crystal & space group & case & theory & result \\
\hline
marcasite-type ruthenium diphosphide & #58 & +3% uniaxial strain along [100] & DFT-PBEsol & lowest optical phonon at the zone centre (negative if imaginary) 185.5 cm⁻¹ \\
CdZnTe2 & P3m1 & - & DFT-PBEsol & lowest optical phonon at the zone centre (negative if imaginary) 32.46 cm⁻¹ \\
Co2PtNi5 & P4/mmm & - & EAM (force field) & lowest optical phonon at the zone centre (negative if imaginary) 112.8 cm⁻¹ \\
TaMo$_{2}$ & #139 & - & EAM (force field) & lowest optical phonon at the zone centre (negative if imaginary) 152.9 cm⁻¹ \\
Mg$_{2}$CdZnO$_{4}$ & #166 & - & RPBE & lowest optical phonon at the zone centre (negative if imaginary) 80.44 cm⁻¹ \\
PtIrSi & #6 & - & MACE-MPA-0 (machine-learned potential) & lowest optical phonon at the zone centre (negative if imaginary) 34.37 cm⁻¹ \\
α-hafnium nitride bromide & - & - & PBE+D3(BJ) & lowest optical phonon at the zone centre (negative if imaginary) 57.27 cm⁻¹; mean electronic relative permittivity 5.412 \\
Ge$_{3}$Si & #115 & -3% biaxial strain in the (100) plane, other dimensions held & DFT-r2SCAN & lowest optical phonon at the zone centre (negative if imaginary) 85.52 cm⁻¹ \\
GaAl$_{2}$PAs$_{2}$ & #156 & +2% biaxial strain in the (0001) plane, other dimensions held & DFT-PBEsol & lowest optical phonon at the zone centre (negative if imaginary) 62.99 cm⁻¹ \\
TiMoN$_{2}$ & #194 & -3% biaxial strain in the (0001) plane, other dimensions held & PET-OMat-S (machine-learned potential) & lowest optical phonon at the zone centre (negative if imaginary) 137.2 cm⁻¹ \\
half-Heusler TiCoAs & F-43m & at 2.5 GPa & DFT-PBE & lowest optical phonon at the zone centre (negative if imaginary) 253.1 cm⁻¹ \\
alpha-Ti & P63/mmc & +1.5% biaxial strain in the (0001) plane, other dimensions held & PET-MAD-S 1.6 (machine-learned potential) & lowest optical phonon at the zone centre (negative if imaginary) 118.3 cm⁻¹ \\
alpha-bismuth selenide & - & - & GFN1-xTB (tight binding) & lowest optical phonon at the zone centre (negative if imaginary) 46.28 cm⁻¹ \\
B2 CuPd & - & +2% biaxial strain in the (001) plane & SevenNet-0 (machine-learned potential) & lowest optical phonon at the zone centre (negative if imaginary) 187.8 cm⁻¹ \\
V$_{2}$CN & #123 & -0.8% biaxial strain in the (110) plane & DFT-PBE & lowest optical phonon at the zone centre (negative if imaginary) 191.4 cm⁻¹ \\
Sc$_{4}$InN$_{5}$ & #166 & - & PET-OMAD-S (machine-learned potential) & lowest optical phonon at the zone centre (negative if imaginary) 99.58 cm⁻¹ \\
CdHg$_{4}$Se$_{5}$ & #44 & - & Stillinger-Weber (force field) & lowest optical phonon at the zone centre (negative if imaginary) 41.01 cm⁻¹ \\
Al2PAs & P-4m2 & - & DFT-PBEsol & lowest optical phonon at the zone centre (negative if imaginary) 113.1 cm⁻¹ \\
SiGe$_{7}$ & #156 & -3% uniaxial strain along [0001] & PET-OMAD-S (machine-learned potential) & lowest optical phonon at the zone centre (negative if imaginary) 50.71 cm⁻¹ \\
Ta$_{2}$As$_{3}$ & #62 & - & PET-OMAD-S (machine-learned potential) & lowest optical phonon at the zone centre (negative if imaginary) 11.04 cm⁻¹ \\
K$_{3}$Cl$_{2}$Br & #164 & +2% biaxial strain in the (0001) plane & DFT-PBEsol & lowest optical phonon at the zone centre (negative if imaginary) 83.56 cm⁻¹ \\
C15 TaV$_{2}$ & #227 & +2% uniaxial strain along [001] & DFT-PBEsol & lowest optical phonon at the zone centre (negative if imaginary) 151.2 cm⁻¹ \\
orthorhombic calcium bromide & - & +1% uniaxial strain along [010] & DFT-PBEsol & lowest optical phonon at the zone centre (negative if imaginary) 37.13 cm⁻¹; mean electronic relative permittivity 3.312; long-wavelength refractive index (mean over directions) 1.820 \\
ScGaN2 & P3m1 & - & DFT-PBEsol & lowest optical phonon at the zone centre (negative if imaginary) 144.7 cm⁻¹; mean electronic relative permittivity 6.609 \\
scandium chloride & #148 & +4.5% biaxial strain in the (0001) plane, other dimensions held & PET-OMat-S+D3(BJ) (machine-learned potential) & lowest optical phonon at the zone centre (negative if imaginary) 70.49 cm⁻¹ \\
calcium telluride & #194 & - & DFT-PBEsol & lowest optical phonon at the zone centre (negative if imaginary) 55.08 cm⁻¹; mean electronic relative permittivity 5.123; long-wavelength refractive index (mean over directions) 2.263; birefringence (extraordinary less ordinary index) 0.275 \\
Mg2SnSiO6 & R3 & - & MACE-MPA-0+D3(BJ) (machine-learned potential) & lowest optical phonon at the zone centre (negative if imaginary) 196.0 cm⁻¹ \\
chalcopyrite silver gallium selenide & - & -3.6% biaxial strain in the (001) plane & DFT-PBEsol & lowest optical phonon at the zone centre (negative if imaginary) 22.92 cm⁻¹ \\
tetragonal strontium carbide & - & -1.5% uniaxial strain along [110] & DFT-PBE & lowest optical phonon at the zone centre (negative if imaginary) 177.3 cm⁻¹ \\
RuNiSi$_{2}$ & #123 & at 1.5 GPa & DFT-PBE & lowest optical phonon at the zone centre (negative if imaginary) 129.6 cm⁻¹ \\
RuMo$_{3}$Si$_{8}$ & #65 & - & PET-OMat-S (machine-learned potential) & lowest optical phonon at the zone centre (negative if imaginary) 51.26 cm⁻¹ \\
InGaN$_{2}$ & #156 & -1.5% uniaxial strain along [1-100] & GFN1-xTB (tight binding) & lowest optical phonon at the zone centre (negative if imaginary) 78.60 cm⁻¹ \\